Simulation summary

BaSr<sub>2</sub>Au<sub>3</sub>In<sub>9</sub> (Fmm2); r²SCAN; density 7.975 g/cm³; mean distance to the nearest neighbour 2.922 Å; lattice constant a 6.601 Å; lattice constant b 19.77 Å; lattice constant c 12.36 Å; mean distance from Ba to its 16 nearest neighbours 3.733 Å
SrPt<sub>2</sub>O<sub>6</sub> (P-31m); optB88-vdW; density of states within about 0.4 eV of the Fermi level 0.800 states/eV per atom
MgO<sub>8</sub>Cl<sub>2</sub> (P2<sub>1</sub>/c); HSE06; calculated widest gap near the Fermi level 7.873 eV; calculated gap between filled and empty levels 7.873 eV
MnFe2Pt2Ni (P4/mmm), (110) surface, 7.6 Å film; r²SCAN (remark: not the ground state); net magnetic moment 1.99 μB/atom
Ta6RhSb (P-4m2); r²SCAN; volume 17.7 Å³/atom
BaPt<sub>2</sub>P (I4<sub>1</sub>/amd); optPBE-vdW; density of states within about 0.4 eV of the Fermi level 0.375 states/eV per atom
RuPN (Pmn2<sub>1</sub>); r²SCAN; mean distance from P to its nearest neighbour 1.693 Å
Ba<sub>2</sub>YB<sub>2</sub>O<sub>6</sub>Cl (P2<sub>1</sub>/m), neutral vacant O site (Va<sub>O</sub>) (site 2 of 4), simulation box of 48 atoms; RS-DDH; calculated widest gap near the Fermi level 4.501 eV; calculated gap between filled and empty levels 4.501 eV
Ir4ZnSn7 (Amm2), middle pair; optB88-vdW (remark: doubtful: it includes the strain energy of another functional's geometry); interaction energy of the pair (negative for attraction) 0.062 eV
InSbS (Pm); rev-vdW-DF2; hole mass (harmonic mean over directions) 0.702 m_e
RaTe (Fm-3m); SCAN+rVV10; formation energy -1.91 eV/atom
Hf<sub>2</sub>SnSe<sub>6</sub> (C2/m); r²SCAN+D3(BJ); lattice constant a 14.05 Å; lattice constant b 3.771 Å; lattice constant c 9.130 Å